DFT results

Task: estimate the r2SCAN+D3(BJ) result for PtMgO3 [R3c].
Answer: direction-averaged hole mass m_h (harmonic mean) 1.692 mₑ

Q: What does DFT (PBEsol) give for Cd4MgSe4S [P1]?
A: The direction-averaged hole mass m_h (harmonic mean) is 0.275 mₑ, the isotropic shear modulus μ (Hill approximation) is 15.68 GPa, the Young's modulus (Voigt–Reuss–Hill average) is 42.80 GPa, the highest zone-center phonon frequency of the computed cell is 324.4 1/cm, the formation energy referenced to the I-4 phases of MgCd4S5 and MgCd4Se5 is 0.659 meV atom⁻¹ and the Hill-averaged Poisson ratio is 0.364.

Q: What does DFT (r2SCAN) give for Ba2Sc2O5 [C2/m]?
A: The direction-averaged hole mass m_h (harmonic mean) is 2.347 mₑ, the isotropic shear modulus μ (Hill approximation) is 45.21 GPa, the Young's modulus (Voigt–Reuss–Hill average) is 115.6 GPa, the Hill-averaged Poisson ratio is 0.279 and the longitudinal sound velocity v_l (polycrystalline) is 5.450 km/s.

Q: What does DFT (r2SCAN) give for Tl2SCl6 [Fm-3m]?
A: The direction-averaged hole mass m_h (harmonic mean) is 1.530 mₑ.

Task: estimate the hybrid DFT (HSE06) result for Cu2ZnI2Cl2 [Cmm2].
Answer: direction-averaged hole mass m_h (harmonic mean) 0.895 mₑ and formation energy referenced to the P-42m phases of Cu2ZnI4 and Cu2ZnCl4 11.61 meV atom⁻¹

Task: estimate the DFT (PBEsol) result for SnGeSe4 [P-42c].
Answer: direction-averaged hole mass m_h (harmonic mean) 0.210 mₑ, isotropic shear modulus μ (Hill approximation) 8.89 GPa, Young's modulus (Voigt–Reuss–Hill average) 23.45 GPa, C11 34.68 GPa and C12 6.65 GPa

Task: estimate the BLYP+D3(BJ) result for Hg4MgS5 [I-4m2].
Answer: direction-averaged hole mass m_h (harmonic mean) 0.145 mₑ

Q: What does DFT (PBEsol) give for Al2Ga2As3Sb [Fmm2]?
A: The direction-averaged hole mass m_h (harmonic mean) is 0.140 mₑ, the isotropic shear modulus μ (Hill approximation) is 37.70 GPa, the Young's modulus (Voigt–Reuss–Hill average) is 94.88 GPa, the Hill-averaged Poisson ratio is 0.258, the Vickers hardness H_V from an empirical formula is 5.693 GPa and the longitudinal sound velocity v_l (polycrystalline) is 4.995 km/s.

Q: What does HISS give for K3BrCl2F6 [C2/m] (remark: doubtful)?
A: The direction-averaged hole mass m_h (harmonic mean) is 5.873 mₑ.

Q: What does DFT (PBEsol) give for SnLi2BeS4 [I-4]?
A: The direction-averaged hole mass m_h (harmonic mean) is 0.639 mₑ, the isotropic shear modulus μ (Hill approximation) is 21.77 GPa, the Young's modulus (Voigt–Reuss–Hill average) is 56.46 GPa, the C11 is 66.33 GPa and the C12 is 29.66 GPa.

Q: What does DFT (PBEsol) give for Ca6PtO8 [Fm-3m]?
A: The direction-averaged hole mass m_h (harmonic mean) is 1.988 mₑ, the isotropic shear modulus μ (Hill approximation) is 65.19 GPa, the Young's modulus (Voigt–Reuss–Hill average) is 163.7 GPa, the C11 is 221.0 GPa and the C12 is 56.76 GPa.

Task: estimate the r2SCAN+D3(BJ)-ATM result for AlMg2CuS4 [I-42m] (remark: doubtful).
Answer: direction-averaged hole mass m_h (harmonic mean) 1.742 mₑ

Task: estimate the HSE06+D3(BJ) result for In2Sb2Te3Se3 [Pm].
Answer: direction-averaged hole mass m_h (harmonic mean) 0.322 mₑ and formation energy referenced to the R3m phases of InSbTe3 and InSbSe3 19.17 meV atom⁻¹

Task: estimate the TM result for PbB2GeO6 [R-3].
Answer: direction-averaged hole mass m_h (harmonic mean) 1.655 mₑ

Q: What does DFT (LDA) give for Na3As [Pm-3m] (remark: doubtful: the gap is so narrow that the bands may be inverted)?
A: The direction-averaged hole mass m_h (harmonic mean) is 1.199 mₑ.

Q: What does LMBJ give for Mg2Ge2PAs3 [C2]?
A: The direction-averaged hole mass m_h (harmonic mean) is 0.292 mₑ.

Task: estimate the r2SCAN+SOC result for RbSiH3 [P21/m].
Answer: direction-averaged hole mass m_h (harmonic mean) 1.078 mₑ

Q: What does hybrid DFT (HSE06) give for HgAg2GeSe2Te2 [Fmm2] (remark: doubtful: the gap is so narrow that the bands may be inverted)?
A: The direction-averaged hole mass m_h (harmonic mean) is 0.125 mₑ.

Q: What does optPBE-vdW give for C2BiSbO6 [R3m] (remark: doubtful)?
A: The direction-averaged hole mass m_h (harmonic mean) is 0.650 mₑ.

Task: estimate the DFT (LDA) result for AlCa3AsO3 [P63/mmc].
Answer: direction-averaged hole mass m_h (harmonic mean) 0.508 mₑ

Task: estimate the DFT (LDA) result for MgZnSi2Sb4 [I-4].
Answer: direction-averaged hole mass m_h (harmonic mean) 0.121 mₑ

Task: estimate the hybrid DFT (HSE06) result for CaPbCdO2ICl [Cm].
Answer: direction-averaged hole mass m_h (harmonic mean) 1.058 mₑ

Q: What does DFT (r2SCAN) give for CaAgPO4 [I-4]?
A: The direction-averaged hole mass m_h (harmonic mean) is 4.765 mₑ, the isotropic shear modulus μ (Hill approximation) is 6.66 GPa, the Young's modulus (Voigt–Reuss–Hill average) is 19.28 GPa, the C11 is 85.58 GPa and the C12 is 60.31 GPa.

Task: estimate the DFT (PBEsol) result for CaB2SiO6 [R-3] (remark: doubtful).
Answer: direction-averaged hole mass m_h (harmonic mean) 2.850 mₑ